hydroxylated α-Al₂O₃(0001) slab carrying 15.3 bridging OH groups per square nanometer of surface, surface O atom (bonded to 2 Al, and to Zr of the adsorbate; level with the adsorbate-free surface's top heavy atom; one of 3 alike) beside the adsorbed product of the step O-H* + (O)2ZrCl2* → (O)3ZrCl* + HCl (earlier: ZrCl4 binds at O-H and loses Cl as HCl, then the grafted group loses Cl as HCl to another O-H), 0.73 nm⁻² coverage by r2SCAN+rVV10 (remark: the product may have lower forms) -> O-Al bond length (min) 1.82 Å, max. O-Al bond distance 1.94 Å, d(O–Zr_ads) 1.93 Å